Computed values

* WSTe (Pm): vdW-DF-cx density of states within about 0.4 eV of the Fermi level 0.302 states/eV per atom
* YbNaS$_2$ (11$\bar{2}$0) surface (No. 166), 7.8 Å slab: HSEsol (remark: 4f levels left out) theoretical smallest direct gap 3.551 eV
* CdMg$_2$O$_3$ (No. 164): PET-OMat-S (machine-learned potential) volume 11.0 Å³ per atom
* spinel iron chromite, neutral Li interstitial defect (Li$_{i}$), 28 atoms/cell: DFT-PBEsol largest shift of a host atom 0.912 Å